Simulation summary

Compound	Space group	Case	Functional	Remark	Highest optical phonon frequency at Γ [cm⁻¹]
As4Ti3	Pnma	-	r²SCAN	without LO-TO splitting	293
As2CaMn2	P-3m1	-	SevenNet-l3i5 (machine-learned potential)	not the ground state; without LO-TO splitting	234
CdCu2SSe3Si	Cm	under uniaxial strain of -1.6% in the [100] direction	PET-MAD-S 1.6+D3(BJ) (machine-learned potential)	without LO-TO splitting	459
BaBiO6Pt	P312	under uniaxial strain of -0.5% in the [11-20] direction	GGA-PBEsol	without LO-TO splitting	630
MgHgZnSe3	P3m1	-3% biaxial strain in the (11-20) plane	PET-MAD-S 1.6 (machine-learned potential)	without LO-TO splitting	314
AgInS5Zn3	P1	-	GGA-PBEsol	without LO-TO splitting	343
La2CrMoO8	C2	+1% uniaxial strain along [001]	SevenNet-0 (machine-learned potential)	without LO-TO splitting	793
ordered W0.5Mo0.5O3	R3m	under uniaxial strain of +1% in the [0001] direction	HSE	without LO-TO splitting	1089
D1a Cu4Ti	-	-	DFT-LDA	without LO-TO splitting	291
Ti3NbCu2	P4/mmm	-	GGA-PBEsol	without LO-TO splitting	260
Cu2MgSnTe4	I-4	-	GGA-PBEsol	without LO-TO splitting	254
chalcopyrite As2BeSn	-	-	PET-OMAD-S (machine-learned potential)	without LO-TO splitting	528
Al3As6BiGa2	P3m1	at the lattice parameters of InGa2Al3As6	GFN1-xTB (tight binding)	without LO-TO splitting	371
NScSnZr	P-6m2	-	SevenNet-0 (machine-learned potential)	without LO-TO splitting	425
Nb6Cu3Ag	Amm2	-0.75% biaxial strain in the (010) plane	GGA-PBEsol	without LO-TO splitting	256
S2Se3Sr6Te	C2/m	at the lattice parameters of Ba6Se3TeS2	PET-OMAD-S (machine-learned potential)	without LO-TO splitting	164